DD-r²SCANH with spin-orbit coupling gives Be4B6O12Se (I-43m) a theoretical electronic band gap of 10.06 eV.

the bands' velocities (r²SCAN, with PBEsol's spin-orbit correction) gives tetragonal In2SbTe (No. 123) (spin-orbit: if heavy) a plasma frequency (r2SCAN, with any SOC correction) of 5.81 eV.

DFT (r2SCAN) gives hexagonal cesium holmium telluride (CsHo2Te3) (No. 187) a formation energy of -1.59 eV/atom.

r²SCAN+rVV10 predicts that PbSbSeSF (C2/m) has a total magnetic moment per atom of 0.00 μ_B/atom.

DFT (r2SCAN) gives the (110) surface of monoclinic hafnium tin sulfide (HfSnS3) (No. 14) a surface energy of 0.25 J/m^2.

DFT (r2SCAN) gives tetragonal yttrium silver telluride (YAgTe2) (No. 113) a total magnetic moment per atom of 0.00 μ_B/atom.

Meep, on PBEsol predicts that tetragonal intermetallic Sc5MgOs4 (No. 83) (gap: HSE06, wavelength: 365, period: 100, width: 30, height: 150) has an extinction ratio of the wire-grid polariser at a wavelength of 365 nm of 41.0 dB and a wire grid polarizer transmission (365 nm) of 63 %.

r²SCAN+rVV10 predicts that rhombohedral Lu2SbSe (No. 166) has a shear modulus of 49 GPa and an elastic modulus (E) of 121 GPa.

DFT (r2SCAN) gives the (311) surface of cubic indium telluride (InTe) (No. 225) a work function of 4.47 eV.

r²SCAN+rVV10 predicts that CrN2H2 (P63/mmc) has a volume per atom of 7.1 Å³/atom.

r²SCAN+rVV10 gives BiRh3S6 (P-31c) a theoretical electronic band gap of 0.58 eV.

Boltzmann equation in r²SCAN gives orthorhombic tungsten oxide (WO2) (No. 60) a wave-like tunneling fraction of the lattice thermal conductivity at 300 K from the Boltzmann transport equation with r2SCAN of 1.08 % and a r2SCAN Boltzmann-equation mean phonon linewidth relative to frequency at 300 K of 0.85 %.